Simulation summary

* MgHg4Se3Te2 (R3m), on the lattice of MgCd4Se3Te2: TASK calculated band-gap energy 0.00 eV
* Ca2Ga3Al (#8): DFT (r2SCAN) electron-phonon coupling constant λ 0.315, electron mean free path at room temperature 10.06 nm
* BaSr3Co2Pd2N2 (Fmmm), +1% biaxial strain in the (010) plane, other dimensions held: PET-MAD-S 1.6 (machine-learned potential) elastic strain energy 2.917 meV per atom, average in-plane stress (σxx + σyy)/2 (tensile > 0) 2.206 GPa
* thortveitite-type Sc2Ge2O7 (C2/m): hybrid DFT (HSE06) E_f -2.67 eV atom⁻¹